Calculations on Cu12Zn5Ga2 [C2/m] with r2SCAN yield a shortest Cu–Zn distance of 2.43 Å, a nearest-neighbour Cu–Cu distance of 2.46 Å and a shortest Cu–Ga distance of 2.48 Å.
With r2SCAN, we obtain for tetragonal CaMg₂In₂ [I4/mmm] a nearest-neighbour In–In distance of 2.78 Å, a shortest Mg–In distance of 2.92 Å and a shortest Ca–In distance of 3.49 Å.
With r2SCAN+U, we obtain for triclinic MgFe₂NbO₆ [P1] a shortest Nb–O distance of 1.90 Å, a shortest Fe–O distance of 1.93 Å and a shortest Mg–O distance of 2.04 Å.
With r2SCAN, we obtain for hexagonal Zr₆RhIn₂ [P6̄2m] a shortest Zr–Rh distance of 2.68 Å and a shortest Zr–In distance of 3.04 Å.
With r2SCAN+U+rVV10, we obtain for RbVCl5 [Imm2] a shortest V–Cl distance of 2.20 Å and a shortest Rb–Cl distance of 3.16 Å.
Calculations on hexagonal BaMg₆Sn₄ [P6̄m2] with r2SCAN yield a shortest Mg–Sn distance of 2.91 Å and a shortest Ba–Sn distance of 3.65 Å.
Calculations on tetragonal Ta₄CoNi [P4/mcc] with r2SCAN yield a nearest-neighbour Co–Co distance of 2.45 Å, a nearest-neighbour Ni–Ni distance of 2.45 Å and a shortest Ta–Co distance of 2.59 Å.
With r2SCAN, we obtain for hexagonal MgV₄GaC₂ [P6̄m2] a shortest V–C distance of 1.99 Å, a shortest V–Ga distance of 2.69 Å and a nearest-neighbour Mg–Mg distance of 2.93 Å.
With r2SCAN+rVV10, we obtain for monoclinic TlSbBr₄ [C2/c] a shortest Sb–Br distance of 2.56 Å and a shortest Tl–Br distance of 3.33 Å.
With r2SCAN+rVV10, we obtain for La3P2Te [Immm] a shortest La–P distance of 2.96 Å and a shortest La–Te distance of 3.11 Å.
Calculations on trigonal MgSnTeO₆ [P321] with r2SCAN yield a shortest Te–O distance of 1.91 Å, a shortest Sn–O distance of 2.04 Å and a shortest Mg–O distance of 2.07 Å.
With r2SCAN, we obtain for Y3IrAu2In3 [P-62m] a shortest Ir–In distance of 2.77 Å, a shortest Au–In distance of 2.91 Å and a shortest Y–Ir distance of 3.04 Å.